Calculated properties

a rhombohedral NaLuS2(0001)/orthorhombic ScAlN2(110) [wurtzite (10-10)] junction was studied in r²SCAN+rVV10 with HSE06 band edges, where its valence band offset Ev(NaLuS2) − Ev(ScAlN2) equals 0.66 eV and its conduction band offset Ec(NaLuS2) − Ec(ScAlN2) equals -0.30 eV.
Within r²SCAN+rVV10, Ce(111) on LiCl(110) (rock salt structure) (remark: this method failed a lab check: a work of adhesion's change between two substrates) is found to have an interfacial cleavage energy of 0.67 J/m^2, an effective work of adhesion min(W_sep, 2γ_metal) of 0.67 J/m^2 and a contact angle (CA) of 122 °.
R-3m B13C2(01-12) on P21/c La2Si2O7(011) was studied in r²SCAN+rVV10 with HSE06 band edges (remark: this method failed a lab check: a barrier's change between two metals on one substrate), where its φBn equals 2.87 eV and its φBp equals 4.07 eV.
a cubic BN(110)/cubic C(110) junction, lattice match 2 was studied in r²SCAN+rVV10 with HSE06 band edges (remark: this method missed its lab check), where its conduction band offset Ec(BN) − Ec(C) equals -1.08 eV.
Fm-3m TaN(100) on I-42m Cu2CdGeTe4(001) was studied in r²SCAN+rVV10 (remark: this method failed a lab check: work of separation), where its work of separation (WoS) equals 1.05 J/m^2.
NiAl(110) on GeO2(110) (rutile structure) was studied in r²SCAN+rVV10 with HSE06 band edges, where its φBn equals 0.67 eV.
Within r²SCAN+rVV10, a ZrNI/ZrNCl heterobilayer is found to have an adhesion energy of 13.60 meV/Å², an interlayer distance of 3.557 Å and an interface dipole potential step of 0.038 eV.
the Bi0.5La0.5ScO3–BaGe0.75Ti0.25O3 heterointerface on BaGe0.75Ti0.25O3(001) was studied in a dielectric-dependent hybrid with spin–orbit coupling (remark: this method failed a lab check: barrier for electrons), where its conduction band offset Ec(BaTi0.25Ge0.75O3) − Ec(La0.5Bi0.5ScO3) equals -1.660 eV.
Li/Si(110) was studied in DFT-r2SCAN, where its γ_int equals -0.50 J/m^2.
I-42d MgGeAs2(001) on I-42d ZnSnAs2(100) was studied in r²SCAN+rVV10 (remark: not checked against measurements), where its valence band offset Ev(MgGeAs2) − Ev(ZnSnAs2) equals -0.26 eV and its conduction band offset Ec(MgGeAs2) − Ec(ZnSnAs2) equals 0.68 eV.
a NbPt/amorphous HfO2 stack was studied in DFT-r2SCAN (remark: a learned potential made the glass; this method failed a lab check: effective work function on HfO₂), where its Φm,eff equals 4.053 eV.
Within r²SCAN+rVV10 with HSE06 band edges, a cubic SrO(100)/hexagonal GaS(0001) junction is found to have a valence band offset Ev(SrO) − Ev(GaS) of 0.87 eV and a conduction band offset Ec(SrO) − Ec(GaS) of 3.37 eV.
cubic Mg2Si(111) on tetragonal Zn3P2(101) was studied in r²SCAN+rVV10, where its work of separation (WoS) equals 1.04 J/m^2, its minimum distance across the interface d_min equals 2.41 Å and its interfacial dipole energy equals -1.24 eV.
IrSn/GaN(0001) was studied in DFT-r2SCAN, where its γ_int equals 1.43 J/m^2.
cubic PtSn2(111) on tetragonal TaO2(100) was studied in r²SCAN+rVV10, where its work of separation (WoS) equals 0.64 J/m^2, its minimum distance across the interface d_min equals 2.30 Å and its work function difference (PtSn2 minus TaO2) equals -0.27 eV.
Within DFT-r2SCAN, the amorphous SiO2/largely crystalline HfO2 stack with an Yb–Zr oxide layer (50% Yb, 50% Zr) at a total cation areal density of 3.6×10¹⁴ cm⁻² (remark: a learned potential made the glass; this method failed its lab check) is found to have a threshold voltage shift of -0.121 V, a thickness increment Δt of 1.297 Å and an excess energy per cation over the crystalline oxide of 0.165 eV.
Au/GaSb(110) was studied in DFT-r2SCAN, where its γ_int equals 0.44 J/m^2.
the Ge0.59375Si0.40625–Ge0.03125Si0.96875 heterointerface on Si0.25Ge0.75(001) was studied in HSE06 with spin–orbit coupling, where its conduction band offset Ec(Si0.96875Ge0.03125) − Ec(Si0.40625Ge0.59375) equals -0.505 eV, its valence band offset Ev(Si0.40625Ge0.59375) − Ev(Si0.96875Ge0.03125) equals 0.275 eV, its calculated energy gap of Ge0.59375Si0.40625 equals 0.860 eV and its calculated energy gap of Ge0.03125Si0.96875 equals 0.629 eV.
hexagonal Pt2B(0001) on cubic NiO(100) was studied in r²SCAN+rVV10, where its minimum distance across the interface d_min equals 2.21 Å and its interfacial dipole energy equals 1.19 eV.
Within r²SCAN+rVV10 with HSE06 band edges, a tetragonal SrHCl(001)/cubic AlSb(100) junction is found to have a valence band offset Ev(SrHCl) − Ev(AlSb) of -2.25 eV and a conduction band offset Ec(SrHCl) − Ec(AlSb) of 1.24 eV.
Within r²SCAN+rVV10 with HSE06 band edges, a PtTeSe/MoTe2 heterobilayer is found to have a conduction band offset Ec(PtTeSe) − Ec(MoTe2) of -0.557 eV.
Within r²SCAN+rVV10, cubic Na2Te(110) on orthorhombic Zn2PN3(100) is found to have a work of separation (WoS) of 0.52 J/m^2, a minimum distance across the interface d_min of 2.50 Å and an interfacial dipole energy of -0.46 eV.
amorphous Mg0.9Hf0.1O1.1 on Ge was studied in dielectric-dependent PBE0 (remark: a learned potential made the glass; this method failed its lab check), where its calculated insulator band gap equals 5.854 eV.
a cubic LaRh2(110) contact on cubic La2Zr2O7(110) was studied in r²SCAN+rVV10 with HSE06 band edges (remark: this method failed a lab check: a barrier's change between two metals on one substrate), where its φBn equals 1.70 eV and its φBp equals 3.85 eV.